Q: What does r²SCAN give for TaPd2 in Immm (at a temperature of 300 K)?
A: The cubic forces at classical thermal displacements percent of harmonic is 15, the four phonon percent of heat carrying phonons scattering is 8 and the tunnelling percent of conductivity is 1.

Task: estimate the r²SCAN result for Mg2Sc3CrS8 in R-3m (at a temperature of 600 K).
Answer: cubic forces at classical thermal displacements percent of harmonic 26, four phonon percent of heat carrying phonons scattering 11 and tunnelling percent of conductivity 8

Task: estimate the r2SCAN+rVV10 result for zinc-blende GaSb in F-43m (at 600 K).
Answer: cubic forces at classical thermal displacements percent of harmonic 25, four phonon percent of heat carrying phonons scattering 33 and tunnelling percent of conductivity 1

Task: estimate the r²SCAN result for Gd3CuGeS7 in P63 (at 600 K).
Answer: cubic forces at classical thermal displacements percent of harmonic 24, four phonon percent of heat carrying phonons scattering 13 and tunnelling percent of conductivity 20